Relaxed structures from a DFT study of a P vacancy near the interface of Al2O3 on In-terminated InP(001)

They can include metastable forms and reference structures, such as a clean host or a free molecule. Learned potentials proposed many of the starting structures, and made any amorphous part.

A periodic cell (Al116H4In112O196P95, charge +3), relaxed in HSE06:
523
Lattice="11.8136 11.8136 0 -11.8136 11.8136 0 0.3338 0.4991 31.6408" pbc="T T T"
In -5.432 5.511 0.022
O -4.328 10.508 0.054
O 7.366 10.592 0.127
In -5.383 17.423 0.086
In 2.679 3.279 0.235
In -0.246 6.188 0.172
In -2.829 3.026 0.291
In 0.25 11.561 0.342
In 5.767 11.975 0.289
In -5.96 11.703 0.44
In 2.785 14.525 0.352
In -0.162 17.61 0.562
In -3.126 8.963 0.671
In 8.772 9.281 0.826
In -9.03 9.07 0.921
In 2.986 9.067 1.015
P 4.4 16.295 1.436
P 4.48 4.69 1.558
P -4.467 13.455 1.574
P 7.38 13.46 1.673
P 1.472 1.661 1.795
P -1.507 4.616 1.75
P -4.62 7.273 1.777
P 1.405 7.363 1.81
P 10.579 10.683 1.771
P -4.283 19.11 1.752
P -1.443 10.451 1.857
P 1.266 13.33 1.918
P 1.304 19.185 1.901
P -7.415 10.522 2.082
P 4.568 10.593 2.091
O -1.245 16.678 2.155
In 5.878 14.937 3.125
In -5.925 15.026 3.092
In -0.012 3.139 3.224
In 3.054 6.025 3.242
In -2.932 12.019 3.152
In 8.926 12.039 3.193
In -0.146 15.09 3.188
In 3.05 17.743 3.16
In -3.007 5.995 3.277
In -5.901 8.884 3.332
In -0.007 8.939 3.311
In 6.053 8.898 3.313
In -2.73 17.769 3.279
In 2.897 11.998 3.426
In -8.914 12.118 3.387
In -0.039 20.915 3.35
P -4.383 10.485 4.641
P -4.365 16.362 4.645
P -1.474 1.687 4.732
P 1.535 4.568 4.691
P -1.507 7.476 4.736
P 4.47 7.524 4.739
P 7.501 10.491 4.684
P -7.283 13.539 4.699
P -1.534 13.527 4.666
P 4.469 13.498 4.722
P 7.318 16.349 4.721
P 1.508 16.374 4.665
P 4.373 19.276 4.734
P 1.454 10.434 4.788
P -10.31 10.52 4.788
P -1.43 19.359 4.777
In -0.001 0.205 6.22
In 3.012 3.143 6.208
In 0.046 6.042 6.184
In 5.992 6.051 6.17
In -8.846 9.014 6.23
In -2.931 9.031 6.183
In 2.996 9.011 6.237
In 8.905 9.042 6.241
In -5.856 11.968 6.152
In -0.024 12.013 6.154
In 5.96 11.963 6.152
In -2.969 14.925 6.232
In 2.971 14.927 6.207
In 8.844 14.931 6.213
In 0.092 17.884 6.204
In 5.909 17.855 6.218
P -4.422 7.561 7.648
P -7.341 10.511 7.646
P -1.469 10.524 7.647
P 1.478 13.455 7.649
P -1.439 16.415 7.646
P 1.523 1.663 7.665
P -1.457 4.592 7.659
P 4.495 4.614 7.663
P 1.503 7.535 7.672
P 7.418 7.554 7.67
P 4.477 10.516 7.659
P 10.373 10.522 7.698
P -4.417 13.435 7.685
P 7.397 13.436 7.681
P 4.429 16.405 7.69
P 1.511 19.367 7.71
In 0.034 3.134 9.148
In -2.917 6.1 9.126
In 3.006 6.082 9.143
In -5.877 9.041 9.148
In 0.023 9.046 9.122
In -8.82 11.991 9.14
In 2.979 11.992 9.131
In 0.026 14.943 9.148
In -2.894 17.907 9.141
In 5.939 9.037 9.152
In -2.918 11.983 9.165
In 8.892 11.992 9.174
In -5.869 14.948 9.158
In 5.932 14.939 9.151
In 2.993 17.894 9.179
In 0.028 20.858 9.172
P 1.502 4.636 10.611
P 4.478 7.548 10.627
P -1.438 7.567 10.611
P -4.398 10.508 10.628
P 1.484 10.53 10.603
P 7.416 10.509 10.632
P -7.354 13.48 10.618
P -1.435 13.464 10.63
P 4.443 13.478 10.615
P 10.384 13.47 10.633
P -4.378 16.441 10.611
P 1.483 16.443 10.627
P 7.42 16.443 10.601
P -1.435 19.373 10.641
P 4.481 19.365 10.634
P 1.502 22.348 10.624
In 2.954 9.026 12.043
In 2.979 3.163 12.073
In 0.04 6.107 12.119
In 5.983 6.102 12.124
In -2.915 9.03 12.096
In 8.893 9.032 12.107
In -5.842 12.033 12.088
In 0.034 11.996 12.136
In 5.961 12.034 12.082
In 11.85 12 12.141
In -2.89 14.982 12.084
In 2.972 14.974 12.079
In 8.918 14.99 12.074
In 0.039 17.915 12.146
In 5.979 17.914 12.128
In 2.963 20.837 12.061
P -7.356 10.509 13.469
P 4.443 10.512 13.461
P 7.439 13.543 13.545
P 1.498 1.736 13.573
P -1.425 4.616 13.601
P 4.479 4.61 13.559
P -4.329 7.548 13.627
P 7.478 7.549 13.634
P 1.504 7.604 13.603
P -1.478 10.511 13.593
P 10.336 10.515 13.597
P -4.363 13.535 13.553
P 1.486 13.55 13.577
P -1.43 16.425 13.617
P 4.467 16.427 13.563
P 1.508 19.417 13.618
In 5.971 9.143 14.949
In -8.783 12.027 14.906
In 3.022 12.03 14.905
In 3.005 6.088 15.014
In -5.828 9.137 14.955
In -2.907 12.066 15.047
In 8.898 12.073 15.037
In 2.999 17.897 15.034
In 0.024 3.167 15.135
In -2.863 6.045 15.149
In -0.05 9.011 15.096
In -5.87 14.958 15.055
In 5.933 14.962 15.055
In -0.048 20.83 15.104
In 0.02 14.982 15.152
In -2.865 17.861 15.157
P 4.588 7.566 16.425
P 1.391 10.725 16.371
P -7.166 13.252 16.445
P 4.602 19.372 16.43
P 1.4 22.538 16.375
P -4.54 10.737 16.465
P 7.253 10.753 16.451
P 4.619 13.274 16.451
P 1.572 4.66 16.558
P -1.425 13.443 16.629
P 10.389 13.445 16.613
P -4.396 16.371 16.627
P 7.412 16.377 16.62
P 1.547 16.49 16.584
P -1.326 7.427 16.718
P -1.334 19.253 16.723
In 2.944 9.094 17.439
In 2.959 20.906 17.434
In -3.006 9.089 17.541
In 8.791 9.104 17.52
In -8.757 14.723 17.643
In 3.025 14.737 17.664
In 6.31 6.427 17.94
In -5.497 6.424 17.96
In -2.992 14.774 18.143
In 8.823 14.781 18.12
In 0.307 0.455 18.15
In 0.314 12.265 18.157
In 0.474 6.137 18.392
O 1.476 7.926 18.372
In 6.025 12.159 18.445
In 0.45 17.976 18.431
O 1.492 19.745 18.375
In -5.763 12.144 18.457
O -4.525 8.09 18.615
O 7.27 8.103 18.593
O 1.497 2.037 18.77
O 1.486 13.845 18.814
O 7.741 13.219 19.134
O -4.056 13.205 19.166
O -7.388 15.114 19.156
O 4.388 15.137 19.179
H -2.211 4.01 19.258
O -9.113 10.121 19.299
O 2.663 10.125 19.297
O 8.614 10.217 19.346
H -2.219 15.816 19.284
O -3.194 10.207 19.365
O 3.369 5.979 19.657
Al 1.285 8.978 19.749
O 3.37 17.822 19.69
Al 1.319 20.81 19.744
O -6.175 10.249 19.824
O 5.615 10.254 19.812
O -7.486 12.486 19.775
O 4.301 12.498 19.765
O 0.682 4.619 19.895
Al -4.683 9.284 19.922
Al 7.116 9.293 19.901
O 0.663 16.42 19.912
Al 4.581 4.808 19.988
O -0.411 9.357 20.02
Al 4.567 16.64 20.013
O -5.757 17.623 19.951
O 6.05 17.633 19.976
O -0.377 21.174 20.01
O -0.318 11.801 20.076
O 11.496 11.805 20.069
Al 1.104 2.934 20.22
Al 10.088 10.647 20.305
Al -1.74 10.65 20.33
Al -7.839 10.835 20.321
Al 3.947 10.846 20.306
Al 1.089 14.748 20.263
O -0.119 18.77 20.633
O -0.1 6.976 20.66
Al -7.445 14.042 20.743
Al 4.334 14.057 20.747
Al 7.934 13.251 20.935
O -0.418 2.479 20.995
Al -3.863 13.239 20.974
Al 3.06 6.811 21.112
O 2.254 8.336 21.101
O 6.216 14.015 21.123
O -0.424 14.294 21.075
O 2.249 20.155 21.117
O 2.574 2.937 21.22
O -5.573 13.991 21.155
Al 3.063 18.637 21.154
O 9.497 12.272 21.327
O 2.554 14.777 21.268
Al 0.425 5.516 21.38
O -4.675 8.242 21.408
O 7.135 8.224 21.381
O -2.309 12.27 21.353
Al 0.419 17.329 21.391
Al -5.636 6.726 21.532
Al 6.173 6.703 21.508
Al -0.875 8.354 21.521
Al -0.853 20.161 21.501
O -7.072 15.828 21.582
O 4.722 15.853 21.612
O -2.261 21.342 21.588
O -2.269 9.573 21.651
O -3.295 14.886 21.722
O 8.506 14.891 21.676
Al -0.465 12.591 21.753
Al 11.343 12.616 21.765
O -8.652 10.669 21.993
O 3.132 10.689 21.977
Al -1.579 3.268 22.107
O 2.095 5.662 22.132
O 4.514 6.916 22.115
O 7.275 11.992 22.136
Al -5.128 15.491 22.124
Al 6.667 15.511 22.108
O 2.078 17.488 22.143
O -4.512 11.992 22.205
Al -1.578 15.098 22.185
O 4.522 18.772 22.159
O 4.238 13.018 22.345
O -0.906 4.896 22.391
O -7.553 13.012 22.365
O -0.895 16.733 22.431
O -10.611 12.721 22.543
O -4.896 17.263 22.543
Al 3.039 4.073 22.576
Al 2.136 9.284 22.608
O 1.179 12.753 22.567
Al 3.033 15.93 22.619
O 6.909 17.274 22.553
Al -3.363 20.38 22.648
Al 2.135 21.097 22.627
O -1.998 7.402 22.657
Al -3.379 8.593 22.713
O 0.32 9.081 22.691
O -1.955 19.219 22.691
O 0.322 20.882 22.686
Al -5.876 12.926 22.83
Al 5.922 12.937 22.771
Al -2.878 11.536 23.049
Al 8.912 11.558 22.991
Al -8.985 12.166 22.985
Al 2.807 12.184 22.985
O -0.99 11.505 23.224
O 10.802 11.48 23.208
O -0.889 2.314 23.435
Al -1.575 6.026 23.629
O -0.904 14.233 23.572
O -5.306 14.523 23.6
O 6.481 14.527 23.562
O 1.566 3.733 23.748
Al -1.545 17.852 23.691
O 4.112 4.766 23.844
O 2.872 8.136 23.772
O 8.495 9.998 23.818
O 1.585 15.585 23.837
O 2.843 19.948 23.813
Al 0.977 2.05 23.937
Al 3.755 6.566 23.89
O -3.306 9.994 23.91
O 4.094 16.661 23.887
Al 3.811 18.456 23.943
Al -0.06 10.255 23.973
Al 0.953 13.905 23.962
Al -0.07 22.055 23.96
O -4.259 7.723 24.076
O 7.586 7.713 24.053
Al -4.512 6.003 24.224
O 1.764 10.363 24.237
O 8.765 12.937 24.177
Al -4.536 17.807 24.216
O 1.748 22.174 24.24
O -3.008 12.914 24.267
O -2.879 5.191 24.452
O 6.074 12.291 24.541
O -9.073 13.081 24.535
O 2.731 13.118 24.528
O -2.87 17.001 24.482
O -0.127 6.393 24.59
O -5.706 12.299 24.621
O -0.124 18.175 24.727
Al 1.127 5.111 24.834
O 5.237 6.813 24.843
Al -4.517 13.585 24.839
Al 7.263 13.585 24.792
Al 1.183 16.933 24.97
O 5.207 18.676 24.994
Al 10.238 13.482 25.082
Al 2.367 8.993 25.23
Al 8.2 8.983 25.23
Al -1.567 13.511 25.19
O 2.564 5.962 25.341
Al -3.672 8.971 25.345
Al 2.374 20.841 25.266
O 0.199 1.463 25.411
O -0.828 9.597 25.419
O 0.21 13.274 25.449
Al -6.82 16.533 25.374
O -5.05 16.636 25.446
Al 4.976 16.63 25.438
O 6.757 16.657 25.446
O -0.841 21.385 25.403
O 2.601 17.79 25.526
O -5.486 9.618 25.697
O 6.324 9.609 25.653
O -2.39 7.601 25.811
O -2.364 19.395 25.799
Al -3.352 4.127 25.911
Al -0.459 7.795 25.886
Al -3.336 15.969 25.944
O -1.671 3.326 25.957
Al 5.35 8.172 25.953
Al 5.955 11.315 25.984
Al -8.188 13.324 26.048
Al 3.642 13.388 26.013
Al -0.432 19.615 25.956
Al -5.797 11.312 26.076
O -7.287 14.922 26.119
O 4.553 14.962 26.142
Al -6.447 8.21 26.155
O -1.648 15.166 26.15
O 3.721 8.793 26.33
O -4.028 14.335 26.323
O 7.737 14.312 26.28
O 0.969 4.342 26.44
O 1.24 8.368 26.397
O -8.112 8.877 26.387
O 1.249 20.162 26.418
O 9.686 12.279 26.495
O -2.09 12.323 26.647
O 1.002 16.181 26.582
O 4.487 11.966 26.706
O 8.597 9.74 26.848
Al 10.292 10.56 26.835
O -7.279 11.955 26.767
Al -1.522 10.515 26.894
Al 0.687 1.058 27.013
O 4.439 5.472 27.023
O -3.196 9.736 26.953
Al 0.766 12.84 27.005
Al 2.568 5.156 27.075
O 4.509 17.293 27.143
Al -0.473 3.641 27.234
O -0.675 6.552 27.201
O 6.473 7.538 27.247
O 0.225 23.049 27.212
Al -2.433 6.604 27.26
O 0.264 11.231 27.27
O -9.483 13.348 27.299
O 2.366 13.421 27.288
Al 2.576 17.04 27.265
Al -2.451 18.466 27.266
O -5.212 7.569 27.358
O 6.825 12.063 27.353
Al -0.388 15.449 27.368
O -0.713 18.502 27.438
O -3.105 4.998 27.472
O -4.933 12.096 27.471
O -3.199 16.916 27.488
Al 8.348 12.995 27.57
Al -3.453 13.098 27.682
Al 2.642 8.176 27.762
Al 2.593 20.015 27.794
Al -7.096 15.581 27.855
Al 4.817 15.59 27.885
Al 7.624 8.746 27.955
O -0.368 2.048 28.052
O 2.006 6.504 28.095
O -0.215 13.828 28.15
O 2.992 3.895 28.336
Al 5.439 6.425 28.32
Al -3.973 8.803 28.331
Al 5.613 18.199 28.339
O 1.882 18.371 28.318
O -0.933 21.218 28.322
O -0.9 9.372 28.355
O 3.089 15.742 28.42
Al 0.354 6.163 28.543
Al -6.503 12.368 28.535
Al 5.308 12.359 28.475
O 4.229 19.562 28.521
O 4.243 7.804 28.586
O -7.002 14.041 28.619
O -5.755 16.549 28.621
O 6.251 16.456 28.624
O -3.016 19.404 28.625
O -2.866 7.41 28.717
Al 0.487 10.325 28.731
O 4.856 14.043 28.665
O -0.172 4.487 28.813
O 8.738 14.38 28.754
Al 0.23 18.05 28.842
O 1.965 21.447 28.849
Al 0.373 22.3 28.767
O 2.088 9.586 28.862
Al -8.823 13.86 28.924
Al 3.04 13.883 28.9
O -3.497 14.566 28.919
Al 7.961 15.974 28.923
Al -4.069 16.226 28.9
O 9.017 11.954 29.041
O -0.182 16.309 28.965
O -5.358 9.726 29.055
O 6.728 9.601 29.17
O -2.725 12.212 29.21
O -8.168 12.059 29.328
O 3.616 12.063 29.274
Al -1.083 12.841 29.398
Al 10.364 13.137 29.361
Al -1.708 20.2 29.527
Al -1.626 8.341 29.683
Al -6.562 8.607 29.679
Al 5.339 8.611 29.743
O -0.127 7.188 29.805
O -3.034 9.551 29.8
O 11.629 11.803 29.844
Al -8.808 10.601 29.944
Al -4.056 11.02 29.905
O 0.051 11.602 29.932
O 6.336 12.071 29.906
O -5.77 7.046 30.025
O 6.045 7.023 30.025
Al 3.059 10.612 29.995
Al 7.821 10.95 29.995
O -5.461 12.205 30.011
O 1.667 2.201 30.121
Al 0.464 3.5 30.161
O -0.525 18.975 30.205
O 1.916 14.225 30.26
Al 0.439 15.241 30.293
O 9.18 9.515 30.426
O -3.706 4.698 30.644
O -3.752 16.614 30.62
O -0.997 2.503 30.733
O -7.657 9.476 30.698
O 4.292 9.555 30.72
O -0.99 14.137 30.675
H -7.632 14.872 30.806
In -3.081 14.605 31.023
O 1.207 4.731 31.199
O -9.795 10.872 31.363
O -1.436 8.224 31.464
O 2.159 10.847 31.479
O 0.984 16.418 31.463
In -11.082 12.49 31.626
H 4.566 13.842 31.61
